Simulation summary

## MgIn₂SeS₃ in P1, uniaxial strain ε = +3.6% along [100]
r²SCAN+D4 results
energy relative to the unstrained cell: 2.447 meV/atom
uniaxial stress, positive in tension: 0.883 GPa

## RbVI₃ in P6₃/mmc
SCAN+rVV10 results
remark: not the ground state
largest spin moment on one atom: 2.651 μB
measured: ordered moment = 1.4 μB (for V, extrapolated to 0 K)

## GeCu₃ in P6₃/mmc
HSE06 results
density of states within about 0.2 eV of the Fermi level: 0.218 states/eV per atom

## LaAuZn2Ga in Imm2
HSE06 results
remark: doubtful: it includes the strain energy of another functional's geometry
formation energy: -0.55 eV per atom

## Cd3Mg2SeTe4 in I-4m2
r²SCAN results
formation energy: -0.83 eV per atom

## Zr3TiSi4 in Cm
r²SCAN results
mean distance from Zr to its 7 nearest neighbours: 2.762 Å
mean distance from Ti to its 7 nearest neighbours: 2.743 Å

## CoAg₅ in P4/mmm
vdW-DF-C09 results
net magnetic moment: 0.29 μB per atom

## Sn₂C in I-4m2
PBEsol results
volume: 21.5 Å³ per atom

## Pd₉In₂Sn in P-3m1
LDA results
density of states within about 0.4 eV of the Fermi level: 0.714 states/eV per atom

## SnS₂ in Pnnm
LDA results
remark: doubtful: it relaxed to a cell whose proportions differ from the given one's by over 8%
volume: 23.1 Å³ per atom

## SrLaZnIn in F-43m
AM05 results
formation energy: -0.31 eV per atom

## 1T-HfSe₂, -1.5% uniaxial deformation along [11-20], cell otherwise fixed
r²SCAN+D3(BJ) results
mean distance to the nearest neighbour: 2.652 Å
shortest distance from Se to its first shell of neighbours: 2.652 Å
longest distance from Se to its first shell of neighbours: 2.663 Å

## CsCuSe in Cmcm, +2.4% uniaxial deformation along [100], cell otherwise fixed
LDA results
remark: without LO-TO splitting
highest zone-center phonon frequency: 347 cm⁻¹

## Ba₂TiSnO₆ in Fm-3m
MACE-MPA-0 (machine-learned potential) results
volume: 13.8 Å³ per atom

## NbRuIrCo in Pmmm, P = 3 GPa
PET-OMat-S (machine-learned potential) results
remark: without LO-TO splitting
highest zone-center phonon frequency: 211 cm⁻¹

## Ti₄AlGe in I422
SCAN+rVV10 results
density of states within about 0.2 eV of the Fermi level: 0.726 states/eV per atom

## RhCu₅ in P4/mmm
HSEsol results
lowest optical phonon at the zone centre (negative if imaginary): 87.25 cm⁻¹

## RuCu₃ in I4/mmm
r²SCAN+D3(BJ)-ATM results
formation energy: 0.31 eV per atom

## LaAuSn in P6₃/mmc
PBEsol results
formation energy: -0.86 eV per atom

## AlBNP in Pmm2, +2.4% uniaxial strain along [001]
HISS results
density of states within about 0.2 eV of the Fermi level: 0.146 states/eV per atom

## ZnInAsTe in R3m
PBEsol results
formation energy: -0.28 eV per atom

## MnIrBr₆ in R-3
PET-OMat-S (machine-learned potential) results
volume: 26.2 Å³ per atom

## SrRh₃Ga₂ in P6/mmm
r²SCAN results
elastic constant C44: 74.99 GPa
Poisson's ratio (Hill average): 0.288
longitudinal speed of sound in a polycrystal: 5.138 km/s
transverse speed of sound in a polycrystal: 2.804 km/s
elastic Debye temperature: 357.5 K

## Al₂Si in P-3m1
LDA results
volume: 18.0 Å³ per atom